First-principles data

With SG4, we obtain for Cd3HgP8Si2Sn2 [C2, No. 5] an energy of mixing from Hg2SnSiP4 and Cd2SnSiP4 in the Ama2 structure of 0.322 meV/atom.